Relaxed structures from a DFT study of these cases:
- a 2-atom Fe cluster on monolayer WS2
- a single Fe adatom on monolayer WS2
- a 3-atom Fe cluster on monolayer WS2
- a 4-atom Fe cluster on monolayer WS2
- a 5-atom Fe cluster on monolayer WS2
- a 6-atom Fe cluster on monolayer WS2

They can include metastable forms and reference structures, such as a clean host or a free molecule. Learned potentials proposed many of the starting structures, and made any amorphous part.

A slab (FeS32W16, net moment 2 μB), relaxed in r2SCAN+rVV10:
49
Lattice="12.6804 0 0 6.3402 10.9816 0 0 0 21.6" pbc="T T F"
S 1.592 0.913 1.986
S 4.771 0.909 2.031
S 7.912 0.905 2.031
S 11.092 0.913 1.986
S 3.174 3.658 1.986
S 6.34 3.663 1.994
S 9.505 3.656 1.987
S 12.68 3.66 1.985
S 4.758 6.408 1.988
S 7.922 6.408 1.988
S 11.095 6.41 1.986
S 14.264 6.413 1.986
S 6.34 9.148 1.988
S 9.508 9.15 1.994
S 12.678 9.168 2.03
S 15.853 9.15 1.994
W 0 0 3.545
W 1.587 2.746 3.548
W 11.095 2.744 3.548
W 3.17 5.491 3.546
W 9.51 5.49 3.545
W 12.679 5.492 3.548
W 6.34 0 3.593
W 4.759 2.764 3.56
W 7.916 2.759 3.559
W 6.34 5.493 3.556
W 4.757 8.235 3.556
W 7.923 8.235 3.556
W 11.077 8.23 3.559
W 14.282 8.238 3.559
W 9.503 10.966 3.559
W 15.865 10.969 3.559
S 1.574 0.915 5.111
S 11.11 0.916 5.113
S 3.162 3.672 5.113
S 6.339 3.67 5.128
S 9.515 3.67 5.111
S 12.681 3.661 5.108
S 4.753 6.405 5.115
S 7.927 6.404 5.115
S 11.089 6.393 5.113
S 14.271 6.397 5.111
S 9.504 9.146 5.128
S 15.859 9.148 5.128
S 6.341 9.154 5.115
S 4.663 0.971 5.217
S 8.02 0.967 5.217
S 12.678 9.043 5.216
Fe 6.341 0 6.131

A slab (FeS32W16, net moment 2 μB), relaxed in PBEsol:
49
Lattice="12.5852 0 0 6.2926 10.8991 0 0 0 21.4378" pbc="T T F"
S 1.578 0.907 1.957
S 4.738 0.897 1.995
S 7.846 0.898 1.995
S 11.007 0.907 1.957
S 3.15 3.63 1.957
S 6.293 3.635 1.96
S 9.436 3.629 1.957
S 12.585 3.633 1.958
S 4.721 6.359 1.958
S 7.864 6.359 1.958
S 11.013 6.362 1.957
S 14.157 6.362 1.957
S 6.293 9.08 1.958
S 9.437 9.081 1.96
S 12.586 9.105 1.995
S 15.734 9.081 1.96
W 0 -0.001 3.521
W 1.576 2.723 3.523
W 4.733 2.739 3.532
W 7.853 2.74 3.533
W 11.009 2.723 3.523
W 3.147 5.45 3.521
W 9.439 5.45 3.521
W 6.293 5.451 3.529
W 12.585 5.453 3.523
W 4.721 8.174 3.53
W 7.864 8.173 3.529
W 10.993 8.178 3.532
W 14.178 8.178 3.533
W 9.432 10.881 3.533
W 15.737 10.88 3.532
W 6.293 0 3.571
S 1.564 0.908 5.09
S 11.021 0.907 5.09
S 3.143 3.641 5.09
S 6.293 3.639 5.108
S 9.443 3.642 5.091
S 12.585 3.633 5.087
S 14.164 6.35 5.09
S 4.718 6.357 5.093
S 7.867 6.357 5.093
S 11.007 6.351 5.09
S 6.293 9.084 5.093
S 9.434 9.08 5.108
S 15.737 9.08 5.108
S 4.635 0.956 5.186
S 7.949 0.957 5.186
S 12.586 8.986 5.186
Fe 6.293 0 6.088

A slab (FeS32W16, net moment 2 μB), relaxed in rev-vdW-DF2:
49
Lattice="12.6932 0 0 6.3466 10.9926 0 0 0 21.6218" pbc="T T F"
S 1.591 0.918 1.979
S 4.78 0.903 2.019
S 7.913 0.905 2.019
S 11.1 0.918 1.98
S 3.175 3.657 1.98
S 6.346 3.668 1.981
S 9.519 3.66 1.979
S 12.694 3.664 1.985
S 4.764 6.414 1.978
S 7.93 6.415 1.978
S 11.112 6.417 1.98
S 14.276 6.415 1.979
S 6.346 9.156 1.978
S 9.517 9.158 1.981
S 12.694 9.184 2.019
S 15.87 9.159 1.981
W -0.002 -0.001 3.547
W 3.175 5.495 3.547
W 9.52 5.498 3.547
W 6.347 0 3.603
W 1.59 2.747 3.558
W 11.104 2.746 3.557
W 4.772 2.763 3.561
W 7.922 2.764 3.561
W 6.347 5.498 3.56
W 12.693 5.5 3.557
W 4.761 8.243 3.559
W 7.931 8.244 3.56
W 11.088 8.247 3.562
W 14.299 8.247 3.561
W 9.512 10.975 3.561
W 15.873 10.975 3.562
S 1.575 0.91 5.128
S 11.117 0.911 5.128
S 3.173 3.676 5.128
S 6.347 3.671 5.146
S 9.521 3.678 5.128
S 12.693 3.664 5.128
S 4.758 6.411 5.13
S 7.936 6.412 5.13
S 11.097 6.406 5.128
S 14.291 6.405 5.128
S 6.346 9.163 5.13
S 9.513 9.157 5.146
S 15.873 9.157 5.146
S 4.67 0.967 5.229
S 8.022 0.969 5.23
S 12.695 9.057 5.229
Fe 6.347 0 6.146

A slab (Fe2S32W16, net moment 6 μB), relaxed in r2SCAN+rVV10:
50
Lattice="12.6804 0 0 6.3402 10.9816 0 0 0 21.6" pbc="T T F"
S 1.584 0.921 2.003
S 4.756 0.918 1.993
S 7.927 0.921 2
S 11.097 0.943 2.036
S 9.544 3.64 2.032
S 12.649 3.64 2.032
S 3.161 3.652 2
S 6.349 3.653 1.999
S 4.756 6.402 1.991
S 7.928 6.401 1.985
S 11.096 6.411 1.979
S 14.262 6.4 1.984
S 6.34 9.16 1.99
S 9.507 9.159 1.982
S 12.681 9.162 1.982
S 15.852 9.16 1.988
W 9.523 5.507 3.549
W 12.666 5.507 3.547
W 7.927 8.235 3.544
W 11.094 8.243 3.54
W 14.261 8.236 3.541
W 3.172 -0.001 3.555
W 6.338 0.001 3.557
W 1.583 2.736 3.573
W 4.755 2.744 3.558
W 7.926 2.736 3.571
W 11.095 2.74 3.633
W 6.343 5.489 3.553
W 15.846 5.489 3.552
W 4.754 8.236 3.55
W 6.354 10.976 3.566
W 15.835 10.977 3.562
S 1.597 0.908 5.132
S 4.755 0.912 5.119
S 7.916 0.91 5.132
S 3.179 3.664 5.121
S 6.334 3.663 5.121
S 4.755 6.405 5.109
S 7.927 6.414 5.109
S 11.096 6.427 5.117
S 14.264 6.416 5.106
S 6.349 9.131 5.114
S 9.514 9.148 5.11
S 12.677 9.149 5.108
S 15.841 9.133 5.111
S 11.093 0.797 5.187
S 9.459 3.717 5.187
S 12.738 3.722 5.188
Fe 11.096 2.746 6.34
Fe 11.087 2.909 8.514

A slab (Fe2S32W16, net moment 6 μB), relaxed in r2SCAN+rVV10:
50
Lattice="12.6804 0 0 6.3402 10.9816 0 0 0 21.6" pbc="T T F"
S 1.583 0.92 1.986
S 4.76 0.91 1.984
S 7.927 0.913 1.991
S 11.095 0.926 1.999
S 3.177 3.656 1.981
S 6.347 3.656 1.982
S 9.516 3.658 1.998
S 12.679 3.695 2.035
S 4.751 6.407 1.984
S 7.931 6.404 1.987
S 11.119 6.395 2.035
S 14.236 6.392 2.034
S 9.517 9.148 1.989
S 12.685 9.148 2.002
S 15.84 9.146 1.999
S 6.338 9.154 1.99
W 3.17 0.002 3.545
W 1.607 2.748 3.55
W 4.761 2.74 3.545
W 3.178 5.469 3.547
W 6.338 5.487 3.542
W 7.924 8.236 3.55
W 6.341 0.002 3.556
W 9.509 0 3.556
W 12.68 0.003 3.553
W 7.924 2.742 3.554
W 11.086 2.75 3.571
W 9.497 5.479 3.559
W 12.676 5.493 3.629
W 14.257 8.241 3.574
W 17.432 8.234 3.552
W 11.097 8.252 3.565
S 1.593 0.912 5.11
S 4.755 0.918 5.111
S 7.925 0.917 5.118
S 11.094 0.907 5.12
S 3.188 3.651 5.118
S 6.34 3.659 5.108
S 9.498 3.656 5.131
S 4.763 6.4 5.106
S 7.907 6.407 5.11
S 6.34 9.151 5.109
S 9.498 9.168 5.114
S 12.679 9.165 5.133
S 15.859 9.158 5.121
S 12.702 3.589 5.189
S 14.347 6.425 5.189
S 10.988 6.464 5.186
Fe 12.676 5.494 6.327
Fe 12.755 5.439 8.509

A slab (Fe2S32W16, net moment 4 μB), relaxed in r2SCAN+rVV10:
50
Lattice="12.6804 0 0 6.3402 10.9816 0 0 0 21.6" pbc="T T F"
S 1.579 0.914 1.995
S 4.752 0.901 1.978
S 7.94 0.923 1.997
S 11.105 0.921 2.009
S 6.344 3.632 1.966
S 3.158 3.653 1.972
S 9.516 3.68 2.025
S 12.676 3.656 1.995
S 4.733 6.423 1.966
S 7.918 6.402 2
S 11.085 6.403 2.013
S 14.252 6.411 1.978
S 6.36 9.146 2.025
S 9.502 9.144 2.013
S 12.687 9.155 1.981
S 15.865 9.16 1.997
W 6.345 0.002 3.547
W 4.747 2.737 3.532
W 6.291 5.462 3.521
W 15.839 5.488 3.532
W 14.27 8.24 3.547
W 0.017 0.012 3.571
W 3.163 0.015 3.558
W 9.519 0.005 3.565
W 1.586 2.746 3.556
W 7.917 2.753 3.563
W 11.114 2.754 3.571
W 9.498 5.52 3.564
W 12.689 5.477 3.558
W 4.758 8.225 3.564
W 7.944 8.211 3.564
W 11.11 8.245 3.554
S 1.594 0.925 5.132
S 4.76 0.924 5.107
S 7.923 0.917 5.118
S 11.101 0.918 5.131
S 6.311 3.643 5.103
S 3.174 3.663 5.101
S 12.694 3.663 5.132
S 4.725 6.389 5.103
S 14.276 6.405 5.107
S 15.851 9.148 5.118
S 12.702 9.164 5.112
S 9.515 3.667 5.169
S 7.732 6.294 5.217
S 11.187 6.462 5.2
S 6.348 9.152 5.169
S 9.604 9.203 5.2
Fe 9.448 5.759 6.236
Fe 8.127 8.048 6.237

A slab (Fe2S32W16, net moment 6 μB), relaxed in r2SCAN+rVV10:
50
Lattice="12.6804 0 0 6.3402 10.9816 0 0 0 21.6" pbc="T T F"
S 1.58 0.913 1.996
S 4.75 0.909 1.98
S 7.92 0.911 1.98
S 11.097 0.95 2.035
S 9.539 3.648 2.035
S 12.658 3.648 2.035
S 3.163 3.657 1.984
S 6.346 3.66 1.982
S 4.758 6.409 1.986
S 7.937 6.401 1.998
S 11.092 6.399 2
S 14.256 6.402 1.988
S 9.509 9.148 1.99
S 12.674 9.147 1.983
S 6.341 9.164 1.997
S 15.853 9.158 1.986
W 4.756 2.742 3.54
W 7.915 2.723 3.548
W 3.171 5.491 3.546
W 14.264 8.239 3.545
W 12.675 10.978 3.546
W 0.01 0.007 3.572
W 9.489 0.005 3.551
W 1.598 2.733 3.56
W 11.099 2.749 3.631
W 6.343 5.489 3.55
W 9.519 5.497 3.575
W 12.676 5.505 3.566
W 7.926 8.237 3.555
W 11.094 8.236 3.556
W 17.435 8.24 3.552
W 9.511 10.978 3.553
S 1.6 0.909 5.132
S 4.756 0.914 5.108
S 7.909 0.906 5.123
S 3.191 3.662 5.11
S 6.33 3.656 5.107
S 4.755 6.405 5.109
S 7.915 6.413 5.122
S 11.097 6.418 5.139
S 14.279 6.421 5.113
S 6.342 9.143 5.121
S 15.843 9.148 5.111
S 9.512 9.152 5.118
S 12.679 9.152 5.111
S 11.077 0.846 5.191
S 9.423 3.681 5.19
S 12.79 3.716 5.188
Fe 11.103 2.751 6.334
Fe 11.074 2.678 8.515

A slab (Fe2S32W16, net moment 6 μB), relaxed in r2SCAN+rVV10:
50
Lattice="12.6804 0 0 6.3402 10.9816 0 0 0 21.6" pbc="T T F"
S 3.17 3.645 1.949
S 4.764 6.384 1.905
S 14.257 6.385 1.905
S 6.359 9.169 1.917
S 12.661 9.169 1.917
S 15.85 9.161 1.904
S 1.581 0.914 1.956
S 4.759 0.914 1.956
S 7.949 0.901 1.988
S 11.072 0.901 1.988
S 6.351 3.655 1.961
S 9.511 3.657 1.968
S 12.669 3.656 1.962
S 7.928 6.404 1.955
S 11.093 6.404 1.955
S 9.51 9.152 1.951
W 14.275 8.231 3.435
W 17.426 8.231 3.435
W 4.759 2.744 3.518
W 14.262 2.744 3.518
W 7.931 2.756 3.536
W 11.09 2.756 3.536
W 6.334 5.498 3.51
W 9.511 5.494 3.525
W 12.688 5.499 3.51
W 15.851 5.5 3.481
W 7.919 8.239 3.508
W 11.102 8.239 3.508
W 15.851 10.904 3.546
W 6.342 10.969 3.519
W 9.51 10.98 3.516
W 12.679 10.969 3.519
S 1.589 0.912 5.08
S 4.751 0.912 5.08
S 7.906 0.907 5.09
S 11.115 0.907 5.09
S 3.17 3.677 5.065
S 6.329 3.677 5.085
S 9.51 3.674 5.1
S 12.692 3.677 5.085
S 7.916 6.415 5.076
S 11.104 6.416 5.076
S 4.715 6.455 5.051
S 14.307 6.456 5.051
S 6.289 9.136 5.054
S 9.51 9.148 5.075
S 12.732 9.136 5.054
Fe 15.849 8.84 5.41
Fe 15.85 10.915 6.462
S 15.848 9.147 7.626

A slab (Fe2S32W16, net moment 4 μB), relaxed in PBEsol:
50
Lattice="12.5852 0 0 6.2926 10.8991 0 0 0 21.4378" pbc="T T F"
S 6.296 3.595 1.937
S 4.688 6.379 1.937
S 12.605 9.094 1.949
S 1.563 0.908 1.974
S 4.718 0.895 1.955
S 7.885 0.915 1.976
S 11.023 0.914 1.993
S 3.131 3.624 1.953
S 9.447 3.637 1.986
S 12.579 3.624 1.974
S 7.854 6.351 1.951
S 11.014 6.363 1.96
S 14.146 6.363 1.955
S 6.3 9.088 1.986
S 9.444 9.082 1.96
S 15.747 9.095 1.976
W 3.139 0.003 3.531
W 6.3 0.004 3.527
W 1.572 2.724 3.542
W 4.712 2.716 3.514
W 7.863 2.734 3.544
W 6.24 5.419 3.486
W 12.585 5.442 3.531
W 15.72 5.448 3.514
W 9.44 5.473 3.508
W 4.726 8.167 3.544
W 7.886 8.163 3.508
W 11.031 8.185 3.517
W 14.165 8.178 3.527
W 0.016 0.003 3.555
W 9.448 0.005 3.551
W 11.023 2.737 3.555
S 1.586 0.909 5.117
S 4.721 0.91 5.09
S 7.863 0.914 5.106
S 11.02 0.913 5.121
S 3.151 3.636 5.089
S 6.269 3.623 5.085
S 12.592 3.643 5.117
S 4.699 6.342 5.085
S 7.69 6.256 5.127
S 14.161 6.358 5.09
S 12.603 9.093 5.091
S 15.735 9.078 5.106
S 9.433 3.672 5.152
S 11.063 6.417 5.153
S 6.324 9.058 5.152
S 9.515 9.097 5.153
Fe 9.35 5.727 6.175
Fe 8.062 7.959 6.175

A slab (Fe2S32W16, net moment 4 μB), relaxed in rev-vdW-DF2:
50
Lattice="12.6932 0 0 6.3466 10.9926 0 0 0 21.6218" pbc="T T F"
S 1.578 0.915 1.992
S 4.758 0.902 1.974
S 7.95 0.923 1.994
S 11.118 0.922 2.01
S 6.35 3.631 1.959
S 3.16 3.656 1.97
S 9.528 3.672 2.01
S 12.688 3.657 1.992
S 4.733 6.431 1.959
S 7.924 6.407 1.984
S 11.104 6.415 1.991
S 14.267 6.417 1.974
S 6.357 9.164 2.01
S 9.521 9.157 1.991
S 12.707 9.168 1.971
S 15.881 9.172 1.994
W 4.753 2.739 3.541
W 6.295 5.466 3.523
W 15.855 5.494 3.541
W 0.016 0.005 3.582
W 3.167 0.007 3.561
W 6.353 0.003 3.555
W 9.529 0.005 3.576
W 1.586 2.748 3.567
W 7.93 2.757 3.571
W 11.119 2.759 3.582
W 9.52 5.517 3.551
W 12.696 5.487 3.56
W 4.766 8.237 3.571
W 7.951 8.234 3.551
W 14.286 8.248 3.555
W 11.123 8.254 3.552
S 4.762 0.92 5.127
S 7.932 0.921 5.141
S 6.321 3.649 5.123
S 3.177 3.666 5.124
S 4.734 6.398 5.123
S 14.285 6.413 5.127
S 12.712 9.172 5.129
S 15.869 9.157 5.141
S 1.598 0.92 5.153
S 11.113 0.92 5.155
S 9.517 3.69 5.189
S 12.703 3.672 5.153
S 7.756 6.31 5.181
S 11.17 6.47 5.201
S 6.368 9.145 5.189
S 9.602 9.186 5.201
Fe 9.435 5.8 6.251
Fe 8.154 8.019 6.252

A slab (Fe2S32W16, net moment 6 μB), relaxed in PBEsol:
50
Lattice="12.5852 0 0 6.2926 10.8991 0 0 0 21.4378" pbc="T T F"
S 1.575 0.912 1.965
S 4.72 0.907 1.963
S 7.864 0.912 1.965
S 11.012 0.917 1.981
S 3.143 3.631 1.964
S 6.297 3.632 1.964
S 9.449 3.625 1.984
S 12.575 3.625 1.983
S 4.72 6.358 1.963
S 7.87 6.355 1.961
S 11.011 6.36 1.961
S 14.154 6.355 1.961
S 6.293 9.084 1.961
S 9.44 9.085 1.961
S 12.584 9.086 1.961
S 15.731 9.084 1.961
W 0.014 0.001 3.533
W 3.147 0 3.533
W 6.292 0 3.533
W 9.425 0.001 3.533
W 1.577 2.717 3.541
W 4.72 2.724 3.528
W 7.863 2.718 3.541
W 11.012 2.723 3.547
W 6.295 5.449 3.529
W 15.729 5.449 3.528
W 9.447 5.457 3.53
W 12.576 5.457 3.529
W 7.868 8.174 3.525
W 11.012 8.177 3.53
W 14.156 8.174 3.525
W 17.304 8.176 3.528
S 1.576 0.906 5.108
S 4.72 0.908 5.098
S 7.863 0.906 5.109
S 11.012 0.861 5.134
S 3.156 3.635 5.098
S 6.283 3.635 5.098
S 4.719 6.358 5.092
S 7.866 6.362 5.095
S 11.012 6.363 5.105
S 14.158 6.362 5.094
S 6.298 9.075 5.095
S 9.439 9.081 5.096
S 12.585 9.081 5.096
S 15.726 9.075 5.094
S 9.386 3.658 5.163
S 12.639 3.658 5.162
Fe 11.013 2.686 6.221
Fe 11.034 1.792 8.081

A slab (Fe2S32W16, net moment 6 μB), relaxed in rev-vdW-DF2:
50
Lattice="12.6932 0 0 6.3466 10.9926 0 0 0 21.6218" pbc="T T F"
S 1.585 0.912 1.985
S 4.757 0.91 1.976
S 7.93 0.912 1.975
S 11.109 0.942 2.015
S 3.17 3.662 1.976
S 6.349 3.665 1.976
S 9.54 3.655 2.014
S 12.678 3.656 2.014
S 4.762 6.417 1.983
S 7.943 6.409 1.99
S 11.104 6.406 1.994
S 14.272 6.41 1.984
S 6.347 9.169 1.989
S 9.52 9.156 1.984
S 12.689 9.156 1.98
S 15.868 9.166 1.982
W 4.761 2.745 3.548
W 0.01 0.005 3.571
W 9.504 0.006 3.558
W 1.599 2.737 3.561
W 7.924 2.734 3.554
W 11.109 2.753 3.609
W 3.173 5.496 3.555
W 6.348 5.495 3.557
W 9.524 5.498 3.576
W 12.691 5.504 3.57
W 7.934 8.245 3.561
W 11.106 8.244 3.563
W 14.279 8.246 3.555
W 17.453 8.249 3.56
W 9.522 10.989 3.558
W 12.689 10.989 3.554
S 1.599 0.912 5.146
S 4.761 0.915 5.129
S 7.921 0.911 5.14
S 3.189 3.664 5.129
S 6.337 3.661 5.128
S 4.759 6.412 5.129
S 7.924 6.418 5.14
S 14.29 6.423 5.135
S 6.348 9.156 5.14
S 9.521 9.161 5.137
S 12.693 9.162 5.133
S 15.861 9.16 5.133
S 11.097 0.877 5.185
S 9.441 3.679 5.195
S 12.782 3.696 5.189
S 11.107 6.418 5.155
Fe 11.111 2.764 6.388
Fe 10.986 2.466 8.456

A slab (Fe3S32W16, net moment 8 μB), relaxed in r2SCAN+rVV10:
51
Lattice="12.6804 0 0 6.3402 10.9816 0 0 0 21.6" pbc="T T F"
S 1.56 0.912 2.017
S 4.756 0.916 1.987
S 7.935 0.907 2.005
S 11.112 0.906 2.037
S 3.179 3.664 1.976
S 6.346 3.656 1.996
S 9.517 3.65 2.001
S 12.669 3.666 1.991
S 4.76 6.409 1.986
S 7.926 6.4 1.989
S 11.092 6.416 1.993
S 14.263 6.411 1.988
S 9.51 9.148 2.001
S 12.673 9.147 1.999
S 6.334 9.165 2.001
S 15.845 9.154 1.994
W 14.267 2.778 3.542
W 3.17 5.491 3.543
W 7.92 8.23 3.546
W 3.174 0.004 3.551
W 4.752 2.743 3.551
W 7.928 2.741 3.562
W 11.107 2.761 3.572
W 6.339 5.487 3.554
W 9.514 5.486 3.554
W 12.678 5.496 3.551
W 11.095 8.232 3.565
W 14.261 8.234 3.558
W 17.421 8.233 3.551
W 6.346 10.956 3.591
W 12.675 10.979 3.556
W 15.848 10.959 3.57
S 4.757 0.917 5.122
S 7.918 0.91 5.121
S 3.175 3.675 5.114
S 6.337 3.657 5.115
S 9.508 3.668 5.125
S 12.691 3.677 5.126
S 4.749 6.399 5.11
S 7.931 6.394 5.113
S 11.097 6.401 5.124
S 14.265 6.403 5.112
S 15.844 9.136 5.132
S 9.481 9.163 5.139
S 12.681 9.151 5.123
S 11.062 0.941 5.175
S 1.661 1.002 5.18
S 6.345 9.065 5.186
Fe 6.423 10.917 6.299
Fe 8.033 9.459 7.096
Fe 1.848 0.745 7.465

A slab (Fe3S32W16, net moment 8 μB), relaxed in r2SCAN+rVV10:
51
Lattice="12.6804 0 0 6.3402 10.9816 0 0 0 21.6" pbc="T T F"
S 1.576 0.912 1.996
S 4.756 0.904 1.976
S 7.941 0.923 2.002
S 11.107 0.921 2.019
S 6.346 3.633 1.964
S 3.157 3.653 1.972
S 9.514 3.677 2.029
S 12.674 3.654 1.995
S 4.734 6.424 1.964
S 7.931 6.41 2.013
S 11.087 6.401 2.001
S 14.257 6.412 1.975
S 6.356 9.146 2.03
S 9.501 9.146 2.001
S 12.688 9.156 1.978
S 15.865 9.161 2.002
W 6.343 0.003 3.547
W 4.749 2.739 3.531
W 6.293 5.464 3.514
W 12.691 5.483 3.55
W 15.842 5.489 3.531
W 11.102 8.241 3.542
W 14.269 8.237 3.547
W 0.019 0.008 3.579
W 3.168 0.012 3.55
W 9.518 0.004 3.571
W 1.585 2.745 3.556
W 7.913 2.754 3.567
W 11.111 2.757 3.578
W 9.513 5.513 3.573
W 4.756 8.22 3.566
W 7.945 8.228 3.574
S 1.601 0.924 5.133
S 4.758 0.925 5.107
S 7.92 0.916 5.121
S 11.102 0.919 5.136
S 6.309 3.65 5.105
S 3.174 3.662 5.099
S 12.696 3.669 5.132
S 4.731 6.385 5.105
S 14.275 6.404 5.107
S 15.848 9.146 5.121
S 12.692 9.157 5.109
S 9.511 3.665 5.172
S 7.745 6.3 5.211
S 11.17 6.458 5.184
S 6.343 9.15 5.173
S 9.594 9.19 5.187
Fe 9.457 5.754 6.32
Fe 8.118 8.062 6.311
Fe 10.118 7.677 7.441

A slab (Fe3S32W16, net moment 8 μB), relaxed in r2SCAN+rVV10:
51
Lattice="12.6804 0 0 6.3402 10.9816 0 0 0 21.6" pbc="T T F"
S 1.576 0.888 1.962
S 4.758 0.909 1.964
S 7.93 0.898 1.98
S 11.09 0.939 2.032
S 3.186 3.683 1.966
S 6.337 3.676 1.969
S 9.51 3.659 2.006
S 12.686 3.664 2
S 4.748 6.416 2.014
S 7.922 6.406 2.008
S 11.09 6.392 2.01
S 14.26 6.407 2.028
S 9.499 9.141 1.977
S 12.696 9.145 1.979
S 6.328 9.158 2.011
S 15.848 9.159 2.021
W 1.626 2.715 3.516
W 4.759 2.743 3.526
W 7.895 2.72 3.53
W 11.104 8.258 3.532
W 9.511 10.978 3.53
W 12.677 10.977 3.541
W 0.011 0.008 3.571
W 9.493 0.011 3.579
W 11.107 2.782 3.565
W 3.171 5.482 3.573
W 6.336 5.489 3.563
W 9.492 5.486 3.573
W 12.679 5.479 3.572
W 7.922 8.241 3.564
W 14.254 8.247 3.579
W 17.432 8.243 3.583
S 1.614 0.907 5.111
S 4.751 0.915 5.091
S 7.896 0.914 5.121
S 3.192 3.635 5.104
S 6.324 3.643 5.107
S 4.755 6.4 5.133
S 7.908 6.414 5.145
S 6.345 9.16 5.135
S 9.519 9.165 5.105
S 12.665 9.168 5.123
S 15.844 9.161 5.144
S 11.099 0.933 5.18
S 9.415 3.631 5.16
S 12.851 3.599 5.189
S 14.267 6.401 5.173
S 11.076 6.472 5.152
Fe 11.164 3.006 6.356
Fe 12.435 5.272 6.467
Fe 10.144 5.081 6.821

A slab (Fe3S32W16, net moment 8 μB), relaxed in r2SCAN+rVV10:
51
Lattice="12.6804 0 0 6.3402 10.9816 0 0 0 21.6" pbc="T T F"
S 1.588 0.918 1.991
S 4.761 0.919 2.008
S 7.923 0.915 1.989
S 11.098 0.925 1.992
S 3.173 3.657 1.997
S 6.335 3.656 1.993
S 9.514 3.672 2.002
S 12.682 3.672 2.004
S 4.753 6.396 1.984
S 7.924 6.392 1.986
S 11.097 6.427 2.034
S 14.265 6.395 1.99
S 9.528 9.136 2.018
S 12.668 9.14 2.006
S 6.335 9.158 1.972
S 15.848 9.155 1.976
W 3.167 0.005 3.547
W 9.512 0 3.547
W 7.899 8.215 3.539
W 14.277 8.22 3.543
W 17.433 8.235 3.536
W 1.587 2.746 3.561
W 7.925 2.748 3.555
W 4.755 2.756 3.568
W 11.097 2.752 3.562
W 3.171 5.488 3.557
W 6.337 5.487 3.553
W 9.492 5.503 3.569
W 12.699 5.502 3.57
W 11.109 8.247 3.598
W 6.342 10.98 3.55
W 12.681 10.975 3.555
S 1.582 0.914 5.123
S 4.769 0.91 5.141
S 7.935 0.918 5.112
S 11.096 0.912 5.112
S 3.169 3.666 5.127
S 6.344 3.666 5.123
S 9.505 3.66 5.122
S 12.685 3.661 5.126
S 4.755 6.41 5.11
S 7.907 6.406 5.127
S 14.28 6.411 5.13
S 6.322 9.145 5.105
S 15.861 9.148 5.104
S 11.095 6.373 5.199
S 9.401 9.146 5.19
S 12.776 9.178 5.194
Fe 11.08 8.352 6.252
Fe 10.331 10.44 6.896
Fe 11.274 9.072 8.427

A slab (Fe3S32W16, net moment 8 μB), relaxed in r2SCAN+rVV10:
51
Lattice="12.6804 0 0 6.3402 10.9816 0 0 0 21.6" pbc="T T F"
S 1.563 0.905 2.026
S 4.743 0.922 1.995
S 7.931 0.911 1.992
S 11.1 0.904 2.015
S 9.511 3.65 1.976
S 3.163 3.665 2.001
S 6.329 3.667 1.995
S 12.684 3.659 1.984
S 4.753 6.429 2.026
S 7.919 6.387 1.97
S 11.103 6.402 1.968
S 14.269 6.403 1.984
S 6.331 9.157 2.025
S 9.523 9.166 1.97
S 12.69 9.156 1.976
S 15.863 9.153 2.015
W 6.336 0.001 3.547
W 7.922 2.749 3.547
W 11.103 2.757 3.547
W 9.516 5.486 3.532
W 12.679 5.492 3.547
W 7.965 8.213 3.528
W 11.103 8.234 3.532
W 14.259 8.224 3.547
W 9.509 0.001 3.571
W 4.747 2.75 3.561
W 14.249 2.758 3.56
W 6.353 5.498 3.563
W 15.831 5.499 3.56
W 17.43 8.256 3.585
W 9.511 10.967 3.563
W 19 10.977 3.585
S 4.757 0.913 5.116
S 7.905 0.926 5.112
S 3.162 3.665 5.122
S 6.343 3.66 5.116
S 9.509 3.67 5.104
S 12.672 3.672 5.123
S 7.952 6.392 5.108
S 11.094 6.407 5.097
S 14.251 6.407 5.123
S 9.535 9.135 5.108
S 12.672 9.148 5.103
S 1.603 0.93 5.174
S 11.029 0.973 5.195
S 4.752 6.382 5.175
S 6.504 9.057 5.232
S 15.768 9.18 5.194
Fe 17.468 8.373 6.303
Fe 18.919 10.885 6.302
Fe 17.995 9.742 8.083

A slab (Fe3S32W16, net moment 8 μB), relaxed in r2SCAN+rVV10:
51
Lattice="12.6804 0 0 6.3402 10.9816 0 0 0 21.6" pbc="T T F"
S 1.593 0.898 1.946
S 4.753 0.917 1.95
S 12.668 3.59 1.86
S 3.174 3.658 1.932
S 6.337 3.661 1.95
S 4.773 6.408 1.946
S 11.082 6.414 1.907
S 14.32 6.452 1.86
S 7.917 0.92 1.96
S 11.088 0.904 1.951
S 9.498 3.689 1.967
S 7.956 6.404 1.99
S 6.353 9.144 1.962
S 9.528 9.126 1.99
S 12.649 9.148 1.967
S 15.856 9.163 1.951
W 12.719 5.469 3.332
W 0.002 0 3.514
W 3.185 0.009 3.516
W 6.321 0.01 3.517
W 9.504 0.004 3.519
W 4.748 2.749 3.514
W 7.907 2.757 3.517
W 11.088 2.753 3.495
W 14.255 2.751 3.483
W 6.34 5.473 3.517
W 9.58 5.509 3.541
W 15.841 5.497 3.483
W 4.756 8.235 3.514
W 7.93 8.233 3.546
W 11.115 8.167 3.541
W 14.255 8.238 3.495
S 12.644 3.733 5.014
S 14.184 6.402 5.015
S 1.582 0.937 5.067
S 4.75 0.927 5.088
S 7.917 0.92 5.08
S 11.097 0.924 5.068
S 3.148 3.673 5.053
S 6.327 3.659 5.088
S 9.523 3.662 5.107
S 4.735 6.398 5.067
S 7.917 6.412 5.108
S 12.685 9.14 5.107
S 15.843 9.145 5.068
S 6.325 9.16 5.086
S 9.501 9.156 5.107
Fe 11.574 6.133 5.433
Fe 9.585 5.636 6.402
Fe 11.005 8.101 6.405
S 11.186 6.354 7.739
